Simulation summary

Crystal; Case; Method; Remark; Log10 of the rate constant in s⁻¹ (200 °C); Log10 of the rate constant in s⁻¹ (300 °C); Log10 of the rate constant in s⁻¹ (400 °C)
boron in-diffusion at the Mo/Si-terminated tetragonal MoSi2(110) surface; 1.9 B atoms/nm², from its most stable site up to 2.15 Å deep to that 2.15 to 4.3 Å deep; r2SCAN+rVV10 + harmonic transition-state theory on rescaled rev-vdW-DF2 geometries and vibrations; "not checked against measurements; metastable, as a structure with a displaced host atom lies lower; the saddle leads to a state with a displaced host atom"; -9.0; -5.2; -2.4
O in-diffusion at the Si-terminated (021) surface of C49-TiSi2; axes a < c < b, 1.2 O atoms/nm², from its most stable site up to 2.37 Å deep to that 2.37 to 4.73 Å deep; BEEF-vdW + harmonic transition-state theory on rescaled rev-vdW-DF2 geometries and vibrations; "not checked against measurements; the real surface would probably be partly covered by its own adatoms; metastable, as a structure with a displaced host atom lies lower"; 1.5; 3.5; 4.9